{"formula": "Ti₂HfO₆", "sg": "P-31m", "xc": "DD-r²SCANH with spin-orbit coupling", "DD-r2SCANH minimum direct gap minus fundamental gap [eV]": 0.26}
{"formula": "Os₁₁Ni₂Nb₅", "sg": "Cmmm", "xc": "r2SCAN", "atomic volume [Å³ per atom]": 14.7}
{"formula": "CeK₂S₃", "sg": "Cmmm", "xc": "HSE06", "theoretical Eg [eV]": 1.67}
{"formula": "Al₃Pt₂RuTh₃", "sg": "P-62m", "xc": "PBEsol, quasi-harmonic to first order", "αL (directional mean, 300 K, PBEsol) [ppm/°C]": 9.4, "mean linear CTE (300–1000 K, PBEsol) [ppm/°C]": 9.9, "PBEsol Grüneisen parameter γ at 300 K": 1.80, "isochoric thermal pressure coefficient at 300 K calculated with the PBEsol functional [MPa/K]": 3.52}
{"formula": "LiGaSi2O6", "sg": "P21/c", "xc": "the Bethe-Salpeter equation (on r²SCAN's bands)", "lowest singlet exciton binding energy from the Bethe–Salpeter equation [eV]": 0.641, "splitting between the lowest singlet and the lowest bright exciton [meV]": 90, "energy spacing from the lowest singlet exciton (S1) to the first nondark one [meV]": 90, "total oscillator strength of the lowest bright exciton [per nm³]": 0.35, "polarization-maximized oscillator strength of the lowest bright excitonic transition [per nm³]": 1.0, "singlet–triplet exchange splitting of the lowest exciton [meV]": 110.5}
{"formula": "NiAsSe", "sg": "P2₁3", "xc": "PBEsol with the coupling to phonons", "electronic heat capacity coefficient γel [mJ/(mol K²)]": 4.26}
{"formula": "Fe2IBr3", "sg": "Pm", "xc": "r²SCAN+rVV10", "max. atomic moment [μB]": 3.54, "Js [T]": 0.00, "FM stabilisation energy against the most favourable competing order [meV per magnetic atom]": -94}
{"formula": "Zn₂Li₃NaO₄", "sg": "C2", "xc": "r2SCAN", "atomic volume [Å³ per atom]": 10.7}
{"formula": "AlSb", "sg": "Cmcm", "xc": "PBE", "crystal density [g/cc]": 5.13, "formation energy with respect to competing phases [meV/atom]": 194, "crystal binding energy relative to isolated atoms [eV per atom]": 3.04, "DOS(EF) [per eV per atom]": 0.40, "observed": "AlSb (F-43m): cohesive energy = 652 kJ/mol (heats of formation); AlSb (cubic, F-43m): density = 4.26 g/cm³ (298 K)"}
{"formula": "ScCo₂TlSe₄", "sg": "P-3m1", "xc": "r2SCAN", "theoretical Eg [eV]": 0.87}
{"formula": "MoSi₂N₄", "sg": "P-6m2", "xc": "HSE06", "formation energy [eV per atom]": -1.00}
{"formula": "Al₂MgH₈", "sg": "C2/m", "xc": "G0W0 with the Bethe-Salpeter equation (from r²SCAN)", "energy of the lowest-lying direct excitonic state at the G₀W₀+BSE level [eV]": 5.29, "theoretical exciton binding energy included in the optical gap [eV]": 0.61}